DFT results

GGA-PBEsol gives matlockite-type CaFCl a theoretical band gap of 5.52 eV.
GGA-PBEsol gives TiSi<sub>3</sub>C<sub>4</sub> (P-4m2, tetragonal) (remark: without LO-TO splitting) a highest zone-center phonon frequency of 856 cm-1.
GGA-PBEsol gives MoCo<sub>2</sub>Ag (P4/mmm, tetragonal) an elastic Debye temperature of 398.1 K.
GGA-PBEsol gives Pt<sub>7</sub>Sb (Fm-3m, cubic) (remark: doubtful) an electron-phonon coupling constant λ of 0.532.